Computed values

Task: estimate the r2SCAN result for an In atom (bonded to 6 O; 2.94 Å from the defect) at interstitial H (charge +1; as a hydroxyl; nearest metals Ga at 2.3 Å, In at 2.6 Å, Ga at 2.7 Å, In at 2.9 Å and In at 2.9 Å) in non-crystalline In-Ga oxide of metal composition In:Ga = 1:5 (remark: such values missed their lab check, which had only other elements; a learned potential made the glass).
Answer: quadrupole coupling C_Q of ¹¹⁵In 342 MHz and field-gradient asymmetry η 0.50

Task: estimate the transition-state theory on RPBE//r2SCAN+rVV10 result for the etch step (*Si)3SiBr + HF(g) → (*Si)2SiBrF + *SiH (HF breaking the Si-Si back bond) on slab of Si(111) whose top-layer atoms are each capped with one Br (periodic slab with a lateral area of 1.15 nm²) (remark: r2SCAN+rVV10 missed its lab check on barriers; a higher saddle may lie on the way; other bonds change too).
Answer: log10 of the rate of crossing the barrier in s⁻¹ (from the gas at 1 Torr, per free site, 25 °C) -45.6, log10 of the rate of crossing the barrier in s⁻¹ (from the gas at 1 Torr, per free site, 250 °C) -24.9 and log10 of the rate of crossing the barrier in s⁻¹ (from the gas at 1 Torr, per free site, 600 °C) -13.8

Q: What does harmonic transition-state theory on r2SCAN+rVV10//rev-vdW-DF2 give for the reaction Rh(C2H4)2(acac)* → Rh(CH3C(O)CHC(CH2)O)(C2H4)2* + H* on Rh(111) precovered with 6.4 CH3 per nm² (1.57 nm² cell, acac: acetylacetonate) (remark: the same calculation in rev-vdW-DF2 missed its lab check on clean surfaces' barriers; the barrier may be too high, as the path starts above the reactants' lowest state; the slab's lower magnetic state isn't used; may be too fast, as any rise to the separated fragments isn't counted)?
A: The log10 of the forward rate constant in s⁻¹ (200 °C) is 4.7, the log10 of the forward rate constant in s⁻¹ (300 °C) is 5.7 and the log10 of the forward rate constant in s⁻¹ (400 °C) is 6.4.

Task: estimate the RPBE on r2SCAN+rVV10 geometries result for a polar Pca2_1 Hf0.5Zr0.5O2(001) slab between the Ti faces of two TiN(111) electrodes shorted together (8 cation planes thick, ordered alloy, rock-salt TiN strained to fit the film, abrupt single-domain model, polarization counted from cubic fluorite, with 1 O removed for each outermost cation at its top interface, polarized toward the top interface) (remark: the same calculation in HSE06 missed its lab check; a band edge is near the Fermi level in r2SCAN+rVV10, so carriers may spill into the film; electrons in the film probably pin an interface's barrier).
Answer: electron barrier (interface that the polarization points toward) 0.10 eV

Q: What does HSE06 give for a magnesium–carbon defect pair (Mg_{Si}–C_{Si}) in alpha-quartz SiO2 (P3221, #154) (energetically preferred configuration in each charge state) (remark: not checked against measurements)?
A: The relaxation volume (charge -1, Fermi level at the valence band top) is 15.5 Å³ and the relaxation volume (charge -1, Fermi level at the conduction band bottom) is -1.4 Å³.

Q: What does DD-RSH-CAM give for niobium substituting for arsenic in As2Se3 (C2/m, #12) (Wyckoff position 4i, 6-fold coordinated by Se, average bond length 2.68 Å) (remark: a charge may not be stable; this method missed its lab check on levels)?
A: The emission width at 300 K (hole capture at charge +1) is 0.26 eV.

Q: What does r2SCAN give for wurtzite AlN alloyed with Mg and Hf at 16.7% and 16.7% of the cation sites, respectively ((0001)-oriented film at -3% epitaxial strain, biaxial, one Al32Mg8Hf8N48 special quasirandom structure, uniform switching through the hexagonal layered (h-BN-type) phase) (remark: the same calculation in r2SCAN+rVV10 missed its lab check; real films switch at far lower fields)?
A: The intrinsic coercive field from the path's steepest slope (forward) is 38.3 MV/cm and the intrinsic coercive field from the path's steepest slope (backward) is 38.0 MV/cm.

Q: What does HSE06 on r2SCAN+rVV10 geometries give for rock salt Zn0.67Mg0.33O with uncompensated vacancies on 4.17% of the O sites (relaxed lattice parameters and positions (zero stress), one Zn32Mg16O46 SQS, no configurational averaging) (remark: the same calculation in r2SCAN+rVV10 missed its lab check)?
A: The energy relative to the wurtzite phase is 133.7 meV per formula unit.

Task: estimate the HSE06 result for a threefold-coordinated In atom (two P neighbors, one O neighbor, one dangling bond) near the HfO2/In-terminated InP(001) interface (0.9 Å into the InP from interface 2, the lower cation-terminated (001) face of InP against HfO2, total charge +1, reaction: In-H → bare In + H in a nearby bond) (remark: one path at one site in one model; an end point may not be fully relaxed; more than one step, with one saddle converged; the path dips below its start; not checked against measurements).
Answer: forward barrier 0.06 eV

Task: estimate the r2SCAN+rVV10 result for the band of the C-O stretch of O bonded to C and Ru (mixed with the C-C stretch of CH bonded to two C and Ru; the lower in wavenumber of 2 such; one mode per cell) at the reacting site after the step Cu(acac)2 → Cu(acac)* + acac* on bare Ru(0001) (1.0 nm² cell) (remark: not checked against measurements; the product may have lower forms).
Answer: infrared intensity (per cell, field normal to the surface) 2.6 km/mol

Task: estimate the RPBE result for Au/Au(100), single adatom at a close-packed step.
Answer: energy at the step's foot relative to the terrace -0.054 eV

Task: estimate the r2SCAN+rVV10 result for a short-circuited Ir(111)/wurtzite Al0.86Sc0.14N(0001)/Ir(111) capacitor (monodomain ferroelectric 8 cation layers thick, fcc Ir strained to be commensurate with it, less abundant cation ordered into zigzag chains, sharp interfaces) (remark: not checked against measurements).
Answer: out-of-plane electric field in the film (negative if it opposes the polarization) 1.7 MV/cm

Q: What does PBEsol ΔSCF on r2SCAN geometries give for an indium–aluminum defect pair (In_{Hf}–Al_{Hf}) in baddeleyite-type HfO2 (charge -2, atom: Al with 6 O at 1.85 to 2.12 Å, part of the defect) (remark: such values missed their lab check, which had only other elements)?
A: The core-level Al 2p binding-energy shift (relative to Al on Hf's site at charge -1) is -0.38 eV.

Task: estimate the r2SCAN+rVV10 result for the reaction Al(CH3)3(g) → Al(CH3)2* + CH3* (dissociative adsorption; Al(CH3)2 goes to the N rest atom and CH3 to the In adatom) at an adatom and the nearest rest atom (bare In and bare N) on clean InN(000-1)-(2×2) surface with In adatoms (1.30 nm² slab cell).
Answer: Bader charge of the reacting N atom at the transition state -1.79 e, Bader charge of the reacting In atom at the transition state 1.38 e, Bader charge of the reacting Al atom at the transition state 2.41 e and Bader charge of the reacting C atom at the transition state -0.72 e

Q: What does PBEsol ΔSCF on r2SCAN+rVV10 geometries give for an Al atom (bonded to 3 I, and to 3 O of the surface) of intact adsorbed AlI3 on surface-hydroxylated (0001) α-Al2O3 (areal density of bridging OH = 15.3 nm⁻²) (coverage 0.73 × 10¹⁴ cm⁻²) (remark: its lab check passed, but had no case like this; its calibration, in a metal, may not carry over)?
A: The core-level Al 2p3/2 binding energy (from the vacuum level of the adsorbate-free surface, calibrated to one measured line) is 78.58 eV.

Task: estimate the HSE06 result for an O vacancy near the interface of nitrided SiO2 on 4H-SiC(11-20) (3.4 Å into the amorphous SiO2 from interface 1, at a site bonded to 2 Si, Fermi level at the VBM of 4H-SiC, against O2 molecules) (remark: one site in one model; not checked against measurements).
Answer: formation energy (charge +2) 6.35 eV, formation energy (charge +1) 6.54 eV and formation energy (charge 0) 5.63 eV

Q: What does PBEsol at r2SCAN's lattice give for a phosphorus–arsenic defect pair (P_{Te}–As_{Te}) in CdTe (charge +1, Cs symmetry, local vibrational mode: the 2nd highest of 4)?
A: The harmonic wavenumber (64-site cell, one k-point) is 278 cm-1.

Task: estimate the RPBE//rev-vdW-DF2 result for the reaction CO* → C* + O* on Al-terminated RuAl(100) precovered with 11.2 CO per nm² (simulation cell of 1.07 nm² in the surface plane) (remark: an adsorbed state may be short-lived; the layer rearranges into a higher form than its reference, and a lower one may exist; the surface itself rearranges).
Answer: reverse activation barrier from the separately adsorbed products 1.58 eV

Task: estimate the HSE06 ΔSCF on r2SCAN+rVV10 geometries result for an I atom (in H2ISi; bonded to Si) of reacted SiH2I2 (split into H2ISi (on As) and I (on Ga)) on bare, unpassivated (110) GaAs (coverage 0.74 × 10¹⁴ cm⁻²) (remark: its lab check passed, but had no case like this; other products may be lower).
Answer: core-level I 3d5/2 binding energy (from the vacuum level of the adsorbate-free surface, calibrated to one measured line) 625.44 eV

Q: What does r2SCAN give for the Cl_O defect in a-In-Ga-Zn-O with a cation ratio of In:Ga:Zn = 10:1:1 (O site originally coordinated by Ga (1.86 Å) and three In (2.18, 2.24 and 2.28 Å)) (remark: a learned potential made the glass; not checked against measurements; one site in one model; includes a lasting rearrangement of the glass)?
A: The Fermi level, counted upwards from the conduction band minimum, at which the ion takes two electrons and parts into a neutral O vacancy and a distant ion (charge +1) is 0.78 eV.

Q: What does rev-vdW-DF2 on r2SCAN+rVV10 geometries give for the reaction Si-Si + HCl → Si-Cl + H-Si of one molecule with one Si-Si bond in a-SiOₓ (x = 1.75, Si40O70 model) (one typical bond, r = 2.38 Å, attacked Si with CN_O = 3 and CN_Si = 1, leaving Si with CN_O = 3 and CN_Si = 1, leaving-atom angles to the bond 107°/108°/118°) (remark: the same calculation in r2SCAN+rVV10 missed its lab check on reaction energies; the glass is a bond-switching model)?
A: The reaction energy (from the free gas and the empty glass, negative if favourable) is 0.47 eV.

Q: What does r2SCAN+rVV10 give for polar orthorhombic ZrO2 (space group Pca2₁) ((011) thin film, -1% biaxial misfit strain, collective polarization reversal with the roles of the polar and spacer layers interchanged) (remark: not checked against measurements)?
A: The switching barrier is 40.5 meV per formula unit, the spontaneous polarization (half the charge switched along c) is 55.9 μC/cm² and the spontaneous polarization (normal to the film) is 39.9 μC/cm².

Q: What does r2SCAN give for an O atom (bonded to 3 Ga; 3.56 Å from the defect) at an O vacancy holding two H (charge +2; as one H on metal and a hydroxyl; the missing O was bonded to 3 Ga; nearest metals Ga at 1.7 Å, Ga at 2.1 Å, Ga at 2.9 Å, Ga at 3.3 Å and Ga at 3.4 Å) in amorphous Ga2O3 (a-Ga2O3) (remark: such values missed their lab check; a learned potential made the glass)?
A: The quadrupole coupling C_Q of ¹⁷O is -5.36 MHz and the field-gradient asymmetry η is 0.83.

Task: estimate the RPBE on r2SCAN geometries result for dissolved Au in MoC (P-6m2) (rich limits set by the pure elements or spontaneous vacancies, ignoring other compounds) (remark: not checked against measurements).
Answer: equilibrium activation energy of diffusion as an interstitial, from its most stable site (Mo-rich) 8.58 eV and equilibrium activation energy of diffusion as an interstitial, from its most stable site (C-rich) 8.95 eV

Task: estimate the r2SCAN+rVV10 result for O2 over fluorinated c-Y2O3(111) (bixbyite, 9.3 F per nm²) (intact molecule, surface coverage 0.52 nm^-2) (remark: one of several forms of this termination).
Answer: deformation energy of the surface 0.01 eV, deformation energy of the adsorbate 0.00 eV, interaction energy of the deformed adsorbate and surface -0.21 eV, nonlocal dispersion term of the adsorption energy -0.09 eV, zero-point energy change on adsorption 0.02 eV and highest harmonic wavenumber of the adsorbate 1620 cm-1

Task: estimate the r2SCAN+rVV10 result for the etch step (*Ge)3GeH + Br2(g) → (*Ge)3GeBr + HBr(g) (Br2 replacing H) on Ge(111), with one H on each top Ge atom (1.25 nm² cell).
Answer: length of the new Ge-Br bond in the product 2.36 Å

Task: estimate the r2SCAN result for an O atom (bonded to 3 In; 3.47 Å from the defect) at an O vacancy (charge +2; the missing O was bonded to 4 In; nearest metals In at 2.1 Å, In at 2.2 Å, In at 2.4 Å, In at 2.7 Å and In at 3.2 Å) in non-crystalline In-Ga oxide of metal composition In:Ga = 2:1 (remark: not checked against measurements; a learned potential made the glass; without the cell's charged background, about 0.2 eV higher per unit of positive charge; with the core hole its sign may differ).
Answer: initial-state O 1s binding-energy shift (relative to its element's mean in the defect-free film) -0.62 eV and initial-state O 1s binding-energy shift (relative to the same atom without the defect) 0.07 eV

Task: estimate the DD-RSH-CAM result for a cobalt interstitial defect in inverse spinel Zn2SnO4 (P4122, #91) (remark: the guest may have taken a host atom's site; this charge state isn't settled).
Answer: distance from the Co atom to its nearest neighbour, O (charge +3) 1.94 Å and distance from the Co atom to its nearest neighbour, O (charge +2) 2.05 Å

Task: estimate the HSE06 result for W on Hf's site next to interstitial O in HfZrO4 (Pc) (polar orthorhombic phase, Hf and Zr in alternate (001) planes, charge -1, spin 1/2, about C1 symmetry, nucleus: Hf with 7 O at 2.02 to 2.35 Å, 3.66 Å from the atom with the most spin) (remark: hardly checked against measurements for such a metal; the isotropic part lacks core polarization).
Answer: isotropic ¹⁷⁷Hf hyperfine coupling a 8.54 MHz and axial ¹⁷⁷Hf hyperfine coupling b (A∥ = a + 2b) 0.51 MHz

Task: estimate the rev-vdW-DF2 result for the band of the twist of CH2 bonded to C and Ru (mixed with the rock of CH2 bonded to C and Ru; the lower in wavenumber of 2 such; one mode per cell) at the reacting site after the step Ru(dmbd)(CO)3 → Ru(dmbd)(CO)2* + CO (dmbd = 2,3-dimethylbutadiene) on β-Si3N4(0001) with 6.0 NH2 and 6.0 NH per nm² (1.5 nm² cell) (remark: not checked against measurements; the product may have lower forms).
Answer: infrared intensity (per cell, field normal to the surface) 4.6 km/mol

Task: estimate the r2SCAN on HSE06 geometries result for a carbon–carbon defect pair (C_{Si}–C_{Si}) in 4H-SiC (P63mc, #186) (4H polytype, charge state +1, S = 1/2, both on quasi-cubic Si sites, approximately C1 symmetry).
Answer: net spin on all the C atoms 0.94 electrons and net spin on all the Si atoms 0.06 electrons

Task: estimate the transition-state theory on RPBE//r2SCAN+rVV10 result for the etch step Cl2(g) → Cl (on a further Ge) + Cl (on a further Si), with the surface's Si-Ge parted (the first reaction of Cl2 near the Ge-Si back bond of (*Ge)(*Si)(*SiH)GeH) on Si0.5Ge0.5(100)-2×1 with one H saturating the dangling bond of each dimer atom (at a site with one Ge that starts bonded to H at 1.54, Si at 2.40, Si at 2.46 and Ge at 2.44 Å, 1.22 nm² cell) (remark: r2SCAN+rVV10 missed its lab check on barriers; another bond may react more easily; one random arrangement of the alloy).
Answer: log10 of the rate of crossing the barrier in s⁻¹ (from the gas at 1 Torr, per free site, 25 °C) -6.7, log10 of the rate of crossing the barrier in s⁻¹ (from the gas at 1 Torr, per free site, 250 °C) -2.8 and log10 of the rate of crossing the barrier in s⁻¹ (from the gas at 1 Torr, per free site, 600 °C) -0.6